Relaxed structures from a DFT study of interstitial H in amorphous Ga-Zn oxide (Ga:Zn = 1:2)

They can include metastable forms and reference structures, such as a clean host or a free molecule. Learned potentials proposed many of the starting structures, and made any amorphous part.

A periodic cell (Ga24HO84Zn48, charge -1), relaxed in r2SCAN:
157
Lattice="12.67 0 0 0 12.67 0 0 0 12.67" pbc="T T T"
Ga 0.531 9.071 0.133
O 6.845 11.688 0.155
O 6.836 7.949 0.276
Zn 3.405 10.167 0.51
O 11.848 10.304 0.538
Zn 5.816 0.542 0.645
O 4.153 12.024 0.699
Zn 7.098 6.135 0.886
O 4.047 8.23 0.866
Zn 7.011 9.929 0.949
Zn 10.233 9.261 0.981
Ga 10.065 0.687 1.148
O 11.926 0.921 1.096
Zn 8.834 3.846 1.085
Zn 0.973 6.08 1.258
Zn 4.093 6.103 1.284
Ga 10.292 6.259 1.28
O 8.931 2.048 1.617
O 1.015 8.064 1.674
Zn 12.039 11.706 1.897
O 8.712 5.617 2.055
O 2.578 5.497 2.199
O 11.893 5.774 2.165
O 6.13 1.176 2.431
O 5.796 6.264 2.407
O 2.715 10.459 2.35
O 10.107 12.033 2.446
O 10.389 8.011 2.527
Zn 5.209 8.182 2.566
O 5.975 10.014 2.6
Zn 4.499 11.363 2.558
Ga 7.689 1.906 3.011
Ga 2.102 8.9 2.999
Zn 12.152 7.554 3.346
O 0.41 11.625 3.411
Zn 7.251 5.411 3.46
Zn 12.064 4.522 3.667
Zn 4.896 1.722 3.792
O 7.178 3.485 3.8
Ga 2.813 4.675 3.767
O 3.63 8.191 3.778
Zn 2.013 12.461 3.764
O 3.881 12.631 3.875
Zn 9.279 8.114 4.024
O 3.717 3.148 4.096
O 0.7 8.816 4.244
O 8.571 0.984 4.326
Zn 6.843 10.106 4.346
Ga 9.816 12.028 4.283
O 1.126 4.053 4.414
O 10.552 3.804 4.527
O 7.458 8.238 4.54
O 10.839 10.367 4.725
Ga 12.648 10.466 4.752
O 12.067 6.306 4.994
O 8.441 10.99 5.053
O 1.388 0.94 5.24
Zn 10.187 2.112 5.192
Zn 2.253 2.571 5.319
O 3.005 5.744 5.325
O 8.149 5.663 5.269
Ga 3.733 7.507 5.443
O 10.794 0.364 5.542
Zn 10.093 5.33 5.576
O 5.625 1.228 5.738
Zn 7.529 3.786 5.693
O 5.637 10.71 5.733
Zn 4.438 12.195 5.7
Zn 1.036 5.5 5.792
O 5.412 6.881 5.886
O 9.858 8.081 5.914
Zn 7.592 0.891 6.004
Ga 7.236 7.154 6.043
Ga 9.547 9.917 6.159
O 0.927 10.961 6.25
Zn 11.625 7.508 6.476
Zn 4.715 5.236 6.647
O 8.774 2.591 6.661
Ga 1.466 0.016 6.804
O 2.784 8.155 6.841
O 5.995 3.83 6.892
O 3.18 2.841 7.032
Ga 4.909 2.24 7.111
O 3.265 12.505 7.195
Ga 6.615 10.827 7.255
Zn 11.172 12.485 7.332
O 10.675 5.799 7.414
Zn 1.652 9.586 7.358
O 8.005 9.583 7.397
O 7.579 12.408 7.519
O 10.557 10.624 7.59
O 0.988 5.219 7.73
O 7.509 6.729 7.842
O 0.028 8.416 7.761
O 0.222 0.355 8.113
Zn 2.267 6.86 8.141
O 3.766 5.591 8.246
Ga 9.686 2.692 8.287
O 11.475 3.154 8.351
Zn 2.567 3.984 8.399
Ga 11.96 4.913 8.438
Zn 9.339 6.589 8.522
O 10.039 0.902 8.736
Ga 11.538 9.491 8.681
O 5.471 10.69 8.658
O 5.673 1.993 8.776
Zn 6.766 3.639 8.769
Zn 3.77 11.632 8.834
Ga 8.644 9.495 9.121
O 2.3 10.294 9.107
Ga 8.477 12.665 9.085
O 10.133 8.33 9.276
O 8.597 3.602 9.434
Zn 12.253 1.555 9.463
Ga 6.805 6.646 9.584
O 5.956 4.919 9.962
Zn 5.521 9.389 9.984
O 8.955 11.086 9.991
Ga 4.085 5.684 10.149
O 11.864 5.655 10.124
O 2.516 7.091 10.097
O 5.167 7.365 10.107
O 7.339 8.716 10.124
O 12.028 10.224 10.229
Ga 5.636 1.02 10.334
O 2.886 4.179 10.267
Zn 1.088 11.161 10.322
O 4.075 0.052 10.388
O 8.508 6.386 10.364
O 7.387 0.415 10.498
Zn 2.799 8.957 10.476
Zn 1.025 6.283 10.938
Zn 11.012 7.357 10.879
O 12.454 2.614 11.082
Zn 8.74 4.619 11.109
H 4.348 9.61 11.141
O 0.14 12.633 11.064
Zn 11.228 11.441 11.477
Zn 11.817 4.309 11.69
O 0.021 7.718 11.74
Zn 8.355 8.107 11.73
Ga 8.271 11.657 11.723
Zn 2.066 3.496 11.797
Zn 5.667 3.91 11.818
O 5.331 1.982 11.935
O 1.893 9.979 11.938
Zn 3.393 0.594 12.1
O 4.518 5.553 12.138
Zn 5.117 7.623 12.065
O 9.822 12.59 12.162
Ga 0.287 1.303 12.305
O 0.919 4.959 12.371
O 2.033 1.797 12.64
O 7.372 4.461 12.568
O 10.195 4.699 12.59
O 10.047 7.503 12.583
O 8.757 9.936 12.618

A periodic cell (Ga24HO84Zn48, charge -1), relaxed in HSE06:
157
Lattice="12.67 0 0 0 12.67 0 0 0 12.67" pbc="T T T"
Ga 0.531 9.061 0.138
O 6.848 11.683 0.145
O 6.839 7.943 0.271
Zn 3.411 10.158 0.488
O 11.858 10.296 0.556
Zn 5.824 0.533 0.654
O 4.158 12.024 0.697
Zn 7.104 6.133 0.892
O 4.052 8.205 0.86
Zn 10.24 9.251 0.982
Zn 7.008 9.932 0.951
O 11.931 0.931 1.093
Zn 8.84 3.841 1.062
Ga 10.074 0.696 1.156
Zn 0.971 6.059 1.267
Zn 4.099 6.1 1.287
Ga 10.288 6.253 1.278
O 8.939 2.052 1.628
O 1.014 8.047 1.667
Zn 12.047 11.722 1.903
O 8.715 5.607 2.049
O 2.584 5.456 2.179
O 11.885 5.768 2.162
O 2.724 10.424 2.318
O 6.137 1.185 2.433
O 5.802 6.26 2.405
O 10.378 8.004 2.532
O 10.125 12.053 2.458
Zn 5.199 8.184 2.559
O 5.972 10.013 2.605
Zn 4.469 11.355 2.559
Ga 7.694 1.905 3.016
Ga 2.098 8.89 2.987
Zn 12.144 7.553 3.342
O 0.444 11.614 3.398
Zn 7.258 5.396 3.453
Zn 12.056 4.514 3.663
Zn 4.893 1.71 3.791
O 7.18 3.478 3.805
Ga 2.802 4.653 3.753
O 3.616 8.176 3.773
Zn 1.993 12.525 3.793
O 3.867 12.624 3.883
Zn 9.274 8.123 4.037
O 3.694 3.126 4.078
O 0.696 8.822 4.224
O 8.566 0.98 4.33
Ga 9.827 12.03 4.289
O 1.119 4.049 4.408
Zn 6.841 10.105 4.354
O 10.554 3.808 4.536
O 7.454 8.239 4.555
O 10.859 10.386 4.737
Ga 12.665 10.472 4.744
O 12.07 6.311 4.995
O 8.459 10.978 5.039
Zn 10.169 2.115 5.193
O 1.367 0.964 5.27
Zn 2.252 2.585 5.339
O 3.001 5.726 5.304
O 8.146 5.665 5.27
Ga 3.72 7.488 5.43
O 10.793 0.374 5.54
Zn 10.096 5.336 5.577
O 5.62 1.232 5.745
Zn 7.525 3.791 5.695
O 5.65 10.726 5.742
Zn 4.437 12.198 5.707
Zn 1.034 5.491 5.785
O 5.396 6.87 5.881
O 9.87 8.102 5.913
Zn 7.587 0.889 6.009
Ga 7.215 7.144 6.034
Ga 9.556 9.93 6.164
O 0.949 10.963 6.237
Zn 11.629 7.516 6.473
Zn 4.704 5.224 6.641
O 8.77 2.596 6.663
Ga 1.463 0.013 6.814
O 2.762 8.132 6.82
O 5.993 3.828 6.893
O 3.191 2.846 7.04
Ga 4.915 2.241 7.119
O 3.258 12.507 7.197
Ga 6.62 10.833 7.265
Zn 11.164 12.496 7.331
O 10.674 5.808 7.415
Zn 1.653 9.581 7.356
O 8.015 9.605 7.405
O 7.581 12.412 7.528
O 10.555 10.635 7.594
O 0.981 5.212 7.725
O 7.5 6.752 7.833
O 0.015 8.44 7.759
O 0.216 0.363 8.111
Zn 2.283 6.847 8.14
O 3.771 5.58 8.248
Ga 9.678 2.695 8.289
O 11.46 3.164 8.351
Zn 2.565 3.983 8.409
Ga 11.954 4.918 8.432
Zn 9.332 6.621 8.501
O 10.027 0.91 8.737
Ga 11.53 9.504 8.684
O 5.468 10.692 8.654
O 5.673 1.992 8.78
Zn 6.759 3.639 8.773
Zn 3.768 11.637 8.838
Ga 8.472 -0.001 9.094
Ga 8.645 9.506 9.124
O 2.304 10.29 9.106
O 10.131 8.344 9.279
O 8.591 3.594 9.433
Zn 12.241 1.56 9.459
Ga 6.808 6.651 9.576
O 5.963 4.928 9.959
Zn 5.532 9.385 9.968
O 8.942 11.093 9.997
Ga 4.095 5.676 10.148
O 11.864 5.652 10.116
O 2.519 7.077 10.093
O 5.172 7.364 10.099
O 7.346 8.717 10.12
O 12.017 10.241 10.226
Ga 5.637 1.022 10.338
O 2.911 4.165 10.273
O 8.51 6.392 10.347
Zn 1.086 11.138 10.338
O 4.075 0.066 10.387
O 7.385 0.419 10.502
Zn 2.792 8.944 10.467
Zn 1.014 6.295 10.935
Zn 11.005 7.347 10.88
O 12.439 2.6 11.084
Zn 8.733 4.63 11.098
H 4.35 9.598 11.146
O 0.163 12.625 11.089
Zn 11.251 11.45 11.505
Zn 11.821 4.304 11.68
O 0.013 7.733 11.723
Zn 8.354 8.12 11.733
Ga 8.281 11.657 11.732
Zn 2.084 3.518 11.814
Zn 5.671 3.908 11.824
O 5.332 1.977 11.938
O 1.889 9.958 11.934
Zn 3.408 0.611 12.107
O 4.523 5.546 12.136
Zn 5.126 7.602 12.061
O 9.824 12.588 12.18
Ga 0.298 1.309 12.306
O 0.916 4.965 12.361
O 2.037 1.81 12.64
O 7.376 4.461 12.561
O 10.198 4.699 12.581
O 10.044 7.496 12.586
O 8.76 9.938 12.63
